DFT results

compound; space group; system; functional; result
Cd3 Hg3 Se2 Te4; #8; -; PET-OMAD-S (machine-learned potential); ΔE_f -0.3 eV per atom
tin carbide Sn2C; #119; -; GGA-PBEsol; mean atomic volume 22 Å³/atom
ordered Mg0.8Zn0.2O; #87; +1.5% biaxial strain parallel to (100), zero out-of-plane strain; HSE; theoretical minimum vertical band gap 5.415 eV
calcium gold zinc silicide CaAuZn2Si; #107; -; HSE12s; lowest optical phonon frequency at Γ (imaginary shown as negative) 89.91 cm-1